DFT results

Crystal, Symmetry, System, Functional, Remark, Result
α-aluminium oxide, R-3c, "Pt_Al center, charge 0, spin 1/2, about C1 symmetry, nucleus: Pt with 6 O at 2.00 to 2.19 Å, part of the defect and with the most spin", HSE, "transition-metal guests' couplings missed their lab check; much of the isotropic part may be the PAW potential's error; the orbital term is left out, and may be large", isotropic ¹⁹⁵Pt hyperfine coupling constant A_iso -618 MHz
hexagonal lanthanum(III) oxide, -, "vanadium incorporated on the La sublattice, total magnetization (μB): 2 for q = 0, 3 for q = -1", DD-r²SCAN, from an extrapolated curve; such values missed their lab check, "Franck–Condon shift dFC in charge state -1, from the geometry of charge state 0 1.73 eV"
HfS2 (P-3m1) with 2.08% of the S sites occupied by Cl (6.2×10²⁰ cm⁻³), -, "bulk layered material, ordered neutral dopants, lattice constants fixed at pristine r2SCAN+rVV10 values, SOC neglected", r²SCAN on r²SCAN+rVV10 geometries, not checked against measurements, "change in VBM energy due to doping, with the host atom cores as reference -0.062 eV; spectral weight PKm(k) of the valence band edge state 97 %; proportion of the VBM wavefunction residing on Cl 0.6 %; EC(doped) − EC(undoped) with the host cores aligned -0.027 eV; spectral weight retained by the conduction band edge 90 %; Cl-projected weight of the conduction-band edge 0.2 %"
amorphous Ga-Zn oxide (Ga:Zn = 1:5), -, "O atom (bonded to 1 Ga and 3 Zn; 2.73 Å from the defect) at an O vacancy (charge +2; the missing O was bonded to 1 Ga and 2 Zn; nearest metals Ga at 2.4 Å, Zn at 2.7 Å, Zn at 2.7 Å, Zn at 2.7 Å and Zn at 2.8 Å)", r²SCAN, such values missed their lab check; a learned potential made the glass, ¹⁷O QCC (C_Q) -2.97 MHz; electric field gradient asymmetry parameter 0.30